Computed values

We ran PBE+D3 on the (010) surface of SnGeO4 (Cmmm) (13.3 Å film) and found that its conduction band minimum below the vacuum level is 6.8 eV. We ran LDA on the (010) facet of LiGaS2 (lithium thiogallate) (Pna2_1, #33) (15.8 Å thick) and found that its conduction band minimum below the vacuum level is 3.8 eV. We ran PBE+D3 on an atomically thin sheet of boehmite (HAlO2) (Cmc2_1, #36) (2L) and found that its conduction band minimum below the vacuum level is 0.9 eV. When the (11-20) facet of ordered Mg0.25Zn0.75O (P3m1, #156) (6.6 Å thick) is calculated with PBEsol+D3(BJ), the conduction band minimum below the vacuum level is 4.0 eV.